Formula, Symmetry, System, Theory, Remark, Result
the reaction NH3* + F* → NH2* + HF* on Si/Ti-terminated Ti5Si3(0001), -, -, rev-vdW-DF2, not checked against measurements; the program warned about an electronic state, reaction energy with each species adsorbed separately 1.74 eV
0°-aligned CdBr2 bilayer with AbC-BcA stacking order, -, "stacking sequence read from the bottom up, capital letters denote anions", rev-vdW-DF2, not checked against measurements, ω_shear (rigid layers) 12.3 1/cm; LB mode frequency (rigid-layer approximation) 25.4 1/cm
"MoTe2 (2H polytype, P63/mmc) containing 5.4×10²⁰ Ru atoms per cm³ on 4.17% of its Mo lattice sites", -, "bulk layered material, dopants in the neutral charge state, periodically repeated, pristine-host r2SCAN+rVV10 cell, C2v (mm2) point symmetry at the dopant site, without SOC", LAK on r2SCAN+rVV10 geometries, "not checked against measurements; another form is close in energy, and other methods may prefer it", "host-core-aligned shift of the valence band maximum (VBM) with doping -0.064 eV; fraction of spectral weight preserved at the valence band edge 86 %; percentage contribution of ruthenium to the valence band maximum (VBM) 2.7 %; change in CBM energy due to doping, with the host atom cores as reference 0.005 eV; Bloch character retained by the conduction band edge 72 %; Ru share of the CB edge 4.1 %"
α-cristobalite SiO2(101) with 4.9 single silanols per nm², -, "band of the O-H stretch of OH bonded to Hf and Si (one mode per cell) at the reacting site before the step O-Hf(NEtMe)(OH)2* + H2O → O-Hf(OH)3* + HNEtMe (earlier: Hf(NEtMe)4 binds at O-H and loses NEtMe as HNEtMe, then H2O replaces the grafted group's NEtMe with OH, releasing HNEtMe (twice)), 1.6 nm² cell", rev-vdW-DF2, not checked against measurements, infrared band strength per cell for out-of-plane polarisation 10 km/mol
"fluorinated β-Ga2O3(010), with 11.6 F per nm²", -, "ligand transfer F* + SiBr(CH3)3 → Br* + SiF(CH3)3, which hands Br to a top Ga atom (originally bonded to 3 F and 2 O), 1.37 nm² cell", HSE06-D3(BJ)//r2SCAN+rVV10, "r2SCAN+rVV10 missed its lab check on barriers; a more strongly bound state lies off this path; the ligand ends on another atom; the surface is metastable, as it has a lower form", "overall activation energy with desorption included, taken as the largest climb from any state to a later one 0.52 eV"
Ti on Si's site near the interface of SiO2 on Si0.75Ge0.25(001) strained to Si, -, "1.3 Å into the amorphous SiO2 from interface 1, at a site bonded to 4 O", HSE06, one site in one model; shallow levels aren't counted, thermodynamically stable charge state for all Fermi levels in the Si0.75Ge0.25 gap 0.00 e
"an SnS-type monolayer of SiGeSeTe (Si and Se above, Ge and Te below)", -, "in a form with no polar shift, on its own relaxed lattice", LDA, "not checked against measurements; the gap closes away from the polar form, so it's sensitive to the k-mesh; the gap closes, so it's sensitive to the k-mesh", total-energy difference E − E(polar) 76.31 meV per 4-atom cell
gaseous RuCl2F2, -, -, r2SCAN-D4//ωB97X-D3(BJ), -, energy of the triplet relative to the quintet 31.4 kJ/mol; energy of the singlet relative to the quintet 51.4 kJ/mol
an O vacancy near the interface of amorphous SiO2 on β-Ga2O3(-201), -, "1.7 Å into the β-Ga2O3 from interface 2, at a site bonded to 3 Ga", HISS, one site in one model; a nearby site is lower; a lower state of another sort isn't counted; includes a wider rearrangement of the stack; not converged with the cell's size; the same calculation in HSE06 missed its lab check, effective correlation energy U_eff at charge state +1 -0.02 eV
amorphous In-Zn oxide (In:Zn = 1:2), -, "O atom (bonded to 1 In and 3 Zn; 3.25 Å from the defect) at interstitial H (charge -1; as H on metal; nearest metals Zn at 1.6 Å, Zn at 1.7 Å, In at 2.8 Å, Zn at 2.8 Å and Zn at 3.3 Å)", r2SCAN, "not checked against measurements; a learned potential made the glass; usually not the lowest form at this charge; without the cell's charged background, about 0.2 eV higher per unit of positive charge; with the core hole its sign may differ", "O 1s binding energy shift in the initial-state approximation, relative to the O mean in the pristine film -0.29 eV; O 1s binding energy shift in the initial-state approximation, relative to the same atom without the defect 0.00 eV"
amorphous Si:H at 10 at.% H concentration (cell composition H12Si108), -, "reaction Si-H + HBr → Si-Br + H2 of one molecule with one Si-H bond, at a single 1.49 Å bond chosen to give a low transition state, with the attacked Si bonded to H at 1.49, Si at 2.37, Si at 2.42 and Si at 2.48 Å and the departing H bonded to 1 Si", rev-vdW-DF2 on r2SCAN+rVV10 geometries, the same calculation in r2SCAN+rVV10 missed its lab check on reaction energies; a learned potential made the glass; some cells of the glass have a lower form, "final-state energy relative to the free reactant molecule and pristine glass (by-product in the gas phase, negative if exoergic) -0.95 eV"
surface reaction CoH(PF3)4(a) → Co(PF3)4(a) + H(a) on the Si termination of CoSi2(111) in the presence of 6.1 preadsorbed Si atoms per nm², -, simulation cell of 1.49 nm² in the surface plane, harmonic transition-state theory on RPBE//rev-vdW-DF2, "the barrier may be too low, as DFT didn't follow the whole path", log10 of the reaction probability per gas-surface collision at 300 °C -12.8
regular Si-O bond near the interface of SiO2 on GaN(1-100), -, "1.3 Å into the amorphous SiO2 from interface 1, total charge 0, reaction: Si-O + H2O → Si-OH + H-O", r2SCAN + harmonic transition-state theory, "one path at one site in one model; the bonds that change differ from those named; may include a change elsewhere in the stack; only H's modes are counted, with one too many at the saddle; no tunnelling; not checked against measurements", kH/kD for the forward reaction at 125 °C 1.9; kH/kD for the forward reaction at 400 °C 1.4; hydrogen/deuterium rate ratio of the back reaction at 125 °C 1.6; hydrogen/deuterium rate ratio of the back reaction at 400 °C 1.3
CuAu-I GaAlAs2, -, "Co-for-Ga substitution, atomically ordered alloy", r2SCAN with HSE06 band edges, less sure for a partly filled d or f shell; this method missed its lab check, charge-state transition level (−1/0) referenced to the VBM 0.22 eV; charge-state transition level (−1/0) under the CBM 1.63 eV
a-InGaZnO (In:Ga:Zn = 1:3:6), -, "H atom (neighbours Ga at 1.74 Å (which has 3 O), Zn at 1.81 Å (3 O); nearest O at 2.72 and 2.82 Å) at an O vacancy holding one H (charge 0; as H on metal; the missing O was bonded to 2 Ga and 2 Zn; nearest metals Zn at 2.0 Å, Zn at 2.1 Å, Ga at 2.1 Å, Ga at 2.3 Å and Zn at 3.1 Å)", LAK on r2SCAN geometries, a learned potential made the glass; this form is never the stable one in HSE06, integrated s spin density within the atom's PAW sphere 0.012 electrons
a-InGaZnO (In:Ga:Zn = 4:1:1), -, "O atom (neighbours Zn at 1.99 Å (which has 4 O), In at 2.14 Å (5 O), In at 2.23 Å (6 O), In at 2.34 Å (6 O)), defect-free, melt-quenched sample 6, broadened by 1 eV, energy scale aligned to the experimental peak of ZnO", LAK with a full core hole on r2SCAN geometries, such values missed their lab check; a learned potential made the glass, O K-edge XANES onset energy at σ = 0.25 Mb 531.42 eV; O K-edge absorption centroid position in the 528–548 eV window 538.02 eV; O K-edge XAS peak position (1st of 4 peaks) 533.2 eV; O K-edge XAS peak position (peak 2 of 4) 536.8 eV; position of the 3rd of 4 oxygen K-edge X-ray absorption peaks 539.0 eV; O K-edge NEXAFS peak position (4th of 4) 544.5 eV
Cl diffusion along the coincidence interface of Mo(110) with bcc Ta(110), -, "matched at 9:8 surface cells, rotated by 19.5°, Ta strained by 1.1% and 1.1%", RPBE, "the same calculation in r2SCAN missed its lab check; an idealized interface; metastable, as the host can rebuild around the defect; the defect probably lies lower away from the interface; an atom of the conductor has entered the other material", energy difference between the Cl interstitial or interstitialcy and the most stable state of Cl there 3.15 eV
cubic OsSi, Pm-3m, "free-standing [111] NW (diameter 0.44 nm), Os3Si3 per period, 6 atoms in total", PBEsol on rescaled r2SCAN geometries, this method missed its lab check on elements' work functions, electron work function 4.63 eV
a-InGaO (In:Ga = 1:5), -, "Ga atom (with a share of the trapped electrons; neighbours O at 1.90, 1.92 and 1.98 Å; nearest metal Ga at 2.54 Å; 2.54 Å from the defect) at interstitial H (charge -1; as a hydroxyl; nearest metals Ga at 2.4 Å, Ga at 2.5 Å, Ga at 2.5 Å, Ga at 2.7 Å and Ga at 2.8 Å)", r2SCAN, "such values missed their lab check; a learned potential made the glass; metals trap two of the electrons, and in HSE06 such forms are almost never as stable as charge +1", C_Q (e²qQ/h) of ⁷¹Ga 39.4 MHz; quadrupole asymmetry parameter η 0.38
bixbyite Y2O3, -, "defect pair of an Al-for-Y substitution and a Si-for-Y substitution, charge 0, spin 1/2, on the Y site with 6 O at a mean 2.28 Å and the Y site with 6 O at a mean 2.28 Å, about C1 symmetry, nucleus: O with 1 Si at 1.66 Å and 3 Y at 2.47 to 2.79 Å, 2.72 Å from the atom with the most spin", r2SCAN on HSE06 geometries, this charge is never the stable one, quadrupolar coupling constant χ of oxygen-17 -3.79 MHz; spin density integrated over the atom's Voronoi cell 0.049 electrons
In vacancy near the pseudomorphic In0.5Ga0.5As/InP(001) interface, -, "InP side of interface 1, d = 0.8 Å, NN = 2 As + 2 P", TASK, one site in one model; the defect moves or rebonds away from this site; a broken-symmetry spin state; the same calculation in HSE06 missed its lab check, effective correlation energy U_eff at charge state -1 -0.12 eV
CuAl2, I4/mcm, V on Cu's site, optB86b-vdW on r2SCAN geometries, not checked against measurements, solution energy of V relative to bulk V and bulk Cu 1.14 eV
the reaction Pt(CH3)3(Cp)* → Pt(CH3)2(Cp)* + CH3* on Pt(111), -, -, RPBE//rev-vdW-DF2, "the reactant is unbound in this method, so this means little", activation energy (Ea) relative to the adsorbed reactant state 1.48 eV
gas-phase abstraction Pt(MeCp)(CH3)3 + O → Pt(MeCp)(CH2)(CH3)2 + OH, -, -, r2SCAN-D4//ωB97X-D3(BJ), the same calculation in ωB97M-V missed its lab check on transition metals' reaction enthalpies, ΔH_rxn at 298 K -40.2 kJ/mol